Calculated properties

We ran r²SCAN+rVV10 on MeCHO adsorbed on amorphous Si3N4 with 4.3 NH2 and 4.3 NH per nm² (coverage 0.86 per nm², reacted: its O on 1 Si, 1 of its C on 1 N, inserted into a surface bond, and in the surface 1 Si-N bond opened) (remark: not checked against measurements; one small patch, and a learned potential made the glass; the surface is metastable, as it has a lower form; other products may be lower) and found that its reactive adsorption energy from the gas (negative if exothermic) is -1.61 eV.

When gaseous PtH (name: platinum monohydride) is calculated with B2GP-PLYP-D3(BJ)//ωB97X-D3(BJ) (remark: not checked against measurements), the vertical ionization energy is 9.38 eV.

We ran a collision-limit estimate on PBE0-D3(BJ) on the gas-phase reaction ZnCl(StBu) → ZnCl + StBu (remark: not checked against measurements) and found that its log10 of an upper bound on the high-pressure rate constant in s⁻¹ (200 °C) is -17.2, its log10 of an upper bound on the high-pressure rate constant in s⁻¹ (300 °C) is -11.0 and its log10 of an upper bound on the high-pressure rate constant in s⁻¹ (400 °C) is -6.6.

We ran ωB97X-D3(BJ) on gaseous Co(SiCl3)(CO)4 (name: tetracarbonyl(trichlorosilyl)cobalt) and found that its Co-Si distance is 2.238 Å, its shortest Co-C distance (center to ligand) is 1.801 Å, its longest Co-C distance (center to ligand) is 1.816 Å, its smallest C-Co-C angle is 96 degrees, its largest C-Co-C angle is 119 degrees and its smallest C-Co-Si angle is 84 degrees.

We ran CCSD(T)//ωB97X-D3(BJ) on gaseous GeHEt (name: ethylhydridogermanium) (remark: not checked against measurements) and found that its vertical ionization energy is 8.69 eV, its adiabatic ionization energy is 8.27 eV, its vertical electron affinity is 0.75 eV, its adiabatic electron affinity is 0.83 eV and its anion vertical detachment energy is 0.87 eV.

We ran r²SCAN+rVV10 on polar orthorhombic (Pca21) HfO2 with Ba on 3.12% of the cation sites and compensating vacancies on 1.56% of the O sites ((001) layer biaxially strained by -2%, one Hf31BaO63 quasirandom cell, no configurational averaging) and found that its mean Born effective charge of Ba is 2.89 e, its mean Born effective charge of Hf is 5.19 e and its mean Born effective charge of O is -2.60 e.

We ran DD-PBE0 on HSE06 geometries on the Ag–H complex (Ag_{Si}–H_{i}) in diamond cubic Si in Fd-3m (charge +1, spin 1/2, about C1 symmetry, nucleus: Si with 3 Si at 2.32 to 2.35 Å and 1 Ag at 2.52 Å, with the most spin) (remark: the isotropic part lacks core polarization) and found that its isotropic ²⁹Si hyperfine coupling a is -89.6 MHz and its axial ²⁹Si hyperfine coupling b (A∥ = a + 2b) is -34.8 MHz.

When the reaction C6H6N* + H2 → aniline + H* at a full inhibitor layer of aniline (bound by aniline → C6H6N* + ½ H2; 2.0 per nm²) on bare W(110) slab (lateral cell area 1.48 nm², under 10 Pa of gas) is calculated with transition-state theory on r²SCAN+rVV10 (remark: this method missed its lab check on layers' densities and losses; a barrierless path may exist; includes a rearrangement of the surface; the adsorbed molecule has a nearly broken bond; the saddle covers only part of the step), the Arrhenius activation energy of the reaction from the adsorbed state (250 °C) is 0.17 eV, the log10 of the prefactor of the reaction from the adsorbed state in s⁻¹ (250 °C) is 12.9 and the log10 of the rate constant of the reaction from the adsorbed state in s⁻¹ (250 °C) is 11.3.

We ran ωB97M-V//ωB97X-D3(BJ) on the gas-phase dissociation AsO2 → AsO + O (remark: not checked against measurements) and found that its bond dissociation energy at 0 K is 3.51 eV.

We ran PBEsol on r²SCAN geometries on a-SiO2 (low density) containing one interstitial Al atom (q = 0, average of the lowest-energy sites of the cells) (remark: not checked against measurements; the glass is a bond-switching model) and found that its solution energy (against bulk Al) is 2.12 eV and its solution energy (against a free Al atom) is -1.69 eV.

When the transition state of the gas-phase reaction WCl5 + Si(NH2)4 → W(NH2)Cl4 + SiCl(NH2)3 (doublet path; second reactant: a molecular model of an amino group; surface modeled: silicon nitride) is calculated with ωB97X-D3(BJ) (remark: another of the model's groups binds in the highest saddle, which may lie too low), the W-Cl distance (breaking bond) is 3.17 Å, the W-Cl Mayer bond order (breaking bond) is 0.29, the Si-N distance (breaking bond) is 1.83 Å, the Si-N Mayer bond order (breaking bond) is 0.91, the W-N distance (forming bond) is 2.17 Å and the W-N Mayer bond order (forming bond) is 0.68.

When an F atom (bonded to C of the surface) of reacted F2 (split into F (on Si) and CH3F (with CH3 from the slab, with no bond to the surface)) on SiO2 (amorphous, Si-CH3 coverage 4.1 nm⁻²) (adsorption density 0.69 nm⁻²) is calculated with r²SCAN ΔSCF on r²SCAN+rVV10 geometries (remark: not checked against measurements; one small patch, and a learned potential made the glass; other products may be lower), the core-level F 1s binding-energy shift (relative to F bonded to F in gaseous F2) is -5.73 eV, the initial-state part of the F 1s shift (relative to F bonded to F in gaseous F2) is -4.15 eV and the final-state (screening) part of the F 1s shift (relative to F bonded to F in gaseous F2) is -1.58 eV.

We ran r²SCAN-D4//ωB97X-D3(BJ) on the gas-phase reaction HCl + Si(OH)3(Si(OH)3) → SiH(OH)3 + SiCl(OH)3 (second reactant: a molecular model of an oxygen vacancy, which is an Si-Si bond; surface modeled: silica) (remark: not checked against measurements) and found that its activation enthalpy at 298 K (from separated reactants, singlet path) is 46.0 kJ/mol.

We ran DD-PBE0 on Cl on O's site in amorphous InGaZnO4 (cooled at 3 K/ps) (mean over sites, Fermi level at the conduction band minimum, against ½Cl2 and ½O2) (remark: a learned potential made the glass; not checked against measurements) and found that its formation energy (charge +1) is 2.23 eV.

When an O atom (neighbours Ga at 1.87 Å (which has 4 O), In at 2.12 Å (5 O), In at 2.13 Å (4 O); 2.33 Å from the defect) at an O vacancy (charge +1; the missing O was bonded to 2 In and 1 Ga; nearest metals Ga at 1.7 Å, In at 1.9 Å, In at 2.7 Å, Ga at 3.1 Å and Ga at 3.2 Å) in amorphous In-Ga oxide (In:Ga = 1:1) is calculated with LAK on r²SCAN geometries (remark: a learned potential made the glass; this form is never the stable one in HSE06), the net s spin on the atom (in its PAW sphere) is 0.005 electrons and the net p spin on the atom (in its PAW sphere) is 0.064 electrons.

We ran r²SCAN on an O atom (bonded to 3 Ga; 3.46 Å from the defect) at interstitial H (charge -1; as a hydroxyl; nearest metals Ga at 2.5 Å, Ga at 2.5 Å, Ga at 2.8 Å, Ga at 3.0 Å and Ga at 3.0 Å) in amorphous Ga2O3 (a-Ga2O3) (remark: such values missed their lab check; a learned potential made the glass; metals trap two of the electrons, and in HSE06 such forms are almost never as stable as charge +1; includes a lasting rearrangement of the glass) and found that its quadrupole coupling C_Q of ¹⁷O is 5.37 MHz and its field-gradient asymmetry η is 0.44.

When a C atom (in CH3; bonded to 3 H, and to 3 Mo of the surface) of the adsorbed product of the step OMe* → O* + CH3* (earlier: OMe is adsorbed alone) on Mo(110) (clean surface) (adsorption density 0.89 nm⁻²) is calculated with PBEsol ΔSCF on r²SCAN+rVV10 geometries (remark: not checked against measurements; the product may have lower forms), the core-level C 1s binding-energy shift (relative to C bonded to 3 H and O in gaseous MeOH, after adding the adsorbate-free surface's work function) is -3.51 eV.

When a surface O atom (bonded to Hf, and to Hf of the adsorbate; level with the adsorbate-free surface's top heavy atom) beside the adsorbed product of the step O-H* + HfCl4 → O-HfCl3* + HCl on HfO2 (amorphous, 6.7 surface OH per nm²) (adsorption density 0.84 nm⁻²) is calculated with r²SCAN on r²SCAN+rVV10 geometries (remark: one small patch, and a learned potential made the glass; the product may have lower forms), the Bader charge of O (ground state) is -1.20 e and the Bader charge of O (with the core hole, counting its charge) is -0.71 e.

When the reaction Al* + 3 F* + 2 SiBr4(g) → Al vacancy + AlFBr2(g) + 2 SiFBr3(g) at a top Al atom (originally bonded to 3 O and 3 F) on (0001) surface of fluorinated α-Al2O3, 15.3 F atoms/nm² (1.37 nm² supercell) is calculated with RPBE//r²SCAN+rVV10 (remark: r2SCAN+rVV10 missed its lab check on which materials etch), the overall reaction energy per atom removed is 1.92 eV.

When V-doped polar orthorhombic (Pca2_1) Hf0.5Zr0.5O2 with V on 12.5% of the cation sites and compensating vacancies on 3.12% of the cation sites (fully relaxed, one Zr14Hf13V4O64 special quasirandom structure (SQS), single-domain, x_1 along the long axis and x_3 along P, with P referenced to fluorite) is calculated with HSE06 (remark: not checked against measurements; the polar phase is strongly distorted; uncertain, as one strain is very soft), the piezoelectric constant d33 is -5.4 pm/V, the piezoelectric constant d31 is -13.8 pm/V, the piezoelectric constant d32 is 1.3 pm/V, the piezoelectric constant d15 is -16.8 pm/V and the piezoelectric constant d24 is 7.1 pm/V.

We ran PBEsol on r²SCAN geometries on Ru_i in amorphous WN (relaxation started from the biggest holes in the network, averaged over sites) (remark: the same calculation in r2SCAN missed its lab check; a learned potential made the glass; single hops understate the barrier to diffusion) and found that its barrier of the easiest single hop is 1.53 eV and its solution energy at the easiest hop's saddle (against bulk Ru) is 2.02 eV.

We ran binary-encounter-Bethe (BEB) theory on Hartree-Fock orbitals with an ωB97M-V threshold on gaseous SeCl2 (name: selenium dichloride) (remark: not checked against measurements) and found that its total electron-impact ionization cross section at 70 eV is 10.0 Å², its total electron-impact ionization cross section at 100 eV is 9.53 Å², its total electron-impact ionization cross section at 200 eV is 7.26 Å², its total electron-impact ionization cross section at 500 eV is 4.11 Å² and its total electron-impact ionization cross section at 1000 eV is 2.45 Å².

When initially bare wurtzite ZnO(10-10) with 3.0 O/nm² each replaced by 2 Cl (1.34 nm² supercell) is calculated with r²SCAN+rVV10 (remark: a rebuilt layer, which a real surface needn't reach), the highest occupied level of the slab (relative to vacuum) is -6.38 eV and the lowest unoccupied level of the slab (relative to vacuum) is -5.02 eV.

When orthorhombic Pca2_1 Hf0.5Zr0.5O2 with Al and Ge on 6.25% and 3.12% of the cation sites and compensating V_O on 1.56% of the O sites (σ = 0, Zr15Hf14Al2GeO63 SQS (one configuration), homogeneous P reversal through P4_2/nmc) is calculated with r²SCAN (remark: the same calculation in r2SCAN+rVV10 missed its lab check; the tetragonal structure is distorted; real films switch at far lower fields), the intrinsic coercive field from the path's steepest slope (forward) is 12.8 MV/cm and the intrinsic coercive field from the path's steepest slope (backward) is 6.2 MV/cm.

We ran transition-state theory on r²SCAN+rVV10 on the reaction O-H* + Hf(OtBu)4 → O-Hf(OtBu)3* + tBuOH (Hf(OtBu)4 = tetrakis(tert-butoxo)hafnium) on amorphous MoO3 with 4.1 × 10¹⁴ OH/cm² (model of Mo native oxide) (lateral cell area 1.46 nm², under 10 Pa of gas) (remark: not checked against measurements; a structure isn't fully relaxed; an upper limit; one patch of a glass that a learned potential made; with estimated vibrations) and found that its Arrhenius activation energy of desorption of the gaseous product (250 °C) is 0.58 eV, its log10 of the prefactor of desorption of the gaseous product in s⁻¹ (250 °C) is 13.6 and its log10 of the rate constant of desorption of the gaseous product in s⁻¹ (250 °C) is 7.9.

We ran r²SCAN ΔSCF on r²SCAN+rVV10 geometries on an O atom (bonded to C, and to Al of the surface; one of 2 alike) of intact adsorbed Mo(CO)6 on clean (110)-oriented NiAl surface (adsorption density 1.08 nm⁻²) (remark: not checked against measurements; at best metastable, as a reacted form is lower) and found that its core-level O 1s binding-energy shift (relative to O bonded to C in gaseous hexacarbonylmolybdenum, after adding the adsorbate-free surface's work function) is -3.29 eV, its initial-state part of the O 1s shift (relative to O bonded to C in gaseous hexacarbonylmolybdenum, after adding the adsorbate-free surface's work function) is -0.49 eV and its final-state (screening) part of the O 1s shift (relative to O bonded to C in gaseous hexacarbonylmolybdenum, after adding the adsorbate-free surface's work function) is -2.80 eV.

When aqueous C2H10N2²⁺ (singlet, protonated at amine N ×2; ligand, in any protonation state: ethylenediamine) is calculated with ωB97M-V/SMD//B3LYP-D4 with 12 explicit outer waters (remark: a structure keeps a stray imaginary mode), the mean total intrinsic atomic orbital charge on the outer waters is 0.32 e.

When the reaction MoO2(NH3)* → MoO(NH3)* + O* on Mo/N-terminated β-Mo2N(001) is calculated with r²SCAN+rVV10//rev-vdW-DF2 (remark: this method puts whole depositions too far uphill), the reaction energy (each species adsorbed separately) is 1.35 eV.

When decohesion between adjacent (100) planes in CoSi2 in Fm-3m (fluorite, interlayer spacing at the cut 1.33 Å, complementary Co and Si terminations) is calculated with PBEsol on rescaled r²SCAN geometries (remark: not checked against measurements; may be of another magnetic state), the relaxed work of separation (both faces together, in the 1×1 cell) is 5.23 J/m², the rigid work of separation (both faces together, unrelaxed) is 5.31 J/m² and the peak traction (in rigid separation, estimated at r2SCAN's peak opening) is 31.1 GPa.

We ran RPBE//rev-vdW-DF2 on Cp(ads) + O(ads) → cyclo[CCHCHCHCH](ads) + OH(ads) on the Ru(0001) surface (remark: not checked against measurements) and found that its reaction energy (each species adsorbed separately) is 1.06 eV.

We ran r²SCAN on an O atom (bonded to 3 Hf at 2.06 to 2.07 Å; 2.4 Å from the defect's centre; 3.9 Å into the amorphous HfO2 from the electrode's outer plane) at an O vacancy (1.8 Å into the amorphous HfO2 from the electrode's outer plane) in a stack of HfO2 (amorphous) contacted on both sides by Ti3AlC(001) (remark: one small model of the interface; the stack's own moments are left out) and found that its Bader charge of O (ground state) is -1.33 e and its gain of electrons on the atom with a core hole (in the bands within about 1 eV of the Fermi level) is 0.00.

We ran r²SCAN on GaN in P6_3mc (WZ, [10-10] compression, other σij = 0) and found that its stiffness of the softest long-wavelength acoustic wave (at 16% compressive strain) is 8.3 GPa.